* CaNi4O8 (R-3m), substitutional As impurity at the Ni site (site 1 of 2), substituted fraction x = 1/8: Hartree-Fock M_tot per cell 5 Bohr magnetons, highest spin moment of any atom 1.858 Bohr magnetons